Crystal & Symmetry & System & Method & Remark & Result \\
\hline
CuGaSTe & #24 & biaxial ε$_∥$ = -0.8%, (010) plane & DFT (PBE) & - & a 5.663 Å; unit-cell parameter b 5.818 Å; cell length c 11.34 Å; density ρ 5.210 g/cc; mean nearest-neighbour (NN) spacing 2.415 Å; shortest center-to-vertex distance in the Te coordination polyhedron 2.591 Å \\
Ce3Tl & Pm-3m & - & DFT (r2SCAN) & doubtful & V/N 29.3 Å³/atom \\
ordered Al$_{0.25}$Ga$_{0.75}$N & #156 & uniaxially strained by -1.5% along [11$\bar{2}$0] & GFN1-xTB (tight binding) & - & lowest ω$_{opt}$(Γ) (< 0 if imaginary) 72.30 cm⁻¹ \\
ordered Si$_{2.5}$Ge$_{0.5}$N$_4$ & #6 & uniaxially strained by +1.2% along [010] & DFT (LDA) & - & electron effective mass 0.50 m0 \\
Ga$_2$AlAs$_2$Sb & #44 & uniaxially strained by -2.25% along [100] & DFT (r2SCAN) & - & strain-induced change in total energy 4.562 meV atom⁻¹; uniaxial stress (+ tensile, − compressive) -2.594 GPa \\
ordered ScIn$_{0.5}$Ga$_{0.5}$O$_3$ & #187 & - & DFT (PBEsol) & - & a 3.408 Å; cell length c 11.85 Å; density ρ 5.161 g/cc; mean nearest-neighbour (NN) spacing 2.029 Å \\
WReO$_6$ & - & atomically thin sheet, constrained to the WMoO$_6$ lattice & DFT (PBEsol) & doubtful & workfunction 5.91 eV \\
ordered W$_{0.75}$Mo$_{0.25}$Se$_3$ & #75 & under an applied pressure of 1 GPa & PET-MAD-S 1.6+D3(BJ) (machine-learned potential) & - & V/N 26.5 Å³/atom \\
MnFeB$_2$ & #11 & +1% (001) biaxial strain, out-of-plane dimension fixed & DFT (PBEsol) & - & mean nearest-neighbour (NN) spacing 1.973 Å; shortest center-to-vertex distance in the B coordination polyhedron 1.806 Å; longest B bond length in the first coordination shell 1.808 Å \\
ordered Ga$_2$P$_{0.5}$Sb$_{0.5}$Bi & #121 & - & PBE+D3 & - & calculated electronic band gap 0.00 eV \\
ordered CuSn$_{0.5}$Ge$_{0.5}$O$_3$ & #146 & - & SevenNet-l3i5+D3(BJ) (machine-learned potential) & - & V/N 10.5 Å³/atom \\
GaNbZr$_2$H$_6$ & #38 & under an applied pressure of 1.5 GPa & DFT (LDA) & - & electronic density of states near the Fermi level (within about 0.2 eV) 0.372 states/eV per atom \\
Zn$_4$InGaO$_7$ & #194 & biaxial ε$_∥$ = -1.2%, (0001) plane & DFT (PBE) & - & strain-induced change in total energy 2.799 meV atom⁻¹; mean biaxial stress (tension positive) -3.070 GPa \\
FeCo$_2$NiB$_2$ & #8 & biaxial ε$_∥$ = +1%, (001) plane & DFT (PBE) & - & V/N 8.9 Å³/atom \\
SnGe2O6 & C2 & +1% biaxial strain in the (010) plane & TPSS & doubtful & directional harmonic mean hole mass ⟨1/m$_h$*⟩⁻¹ 5.679 m0 \\
ordered K$_{0.75}$Rb$_{0.25}$F & #65 & - & DFT (PBE) & doubtful & directional harmonic mean hole mass ⟨1/m$_h$*⟩⁻¹ 2.966 m0 \\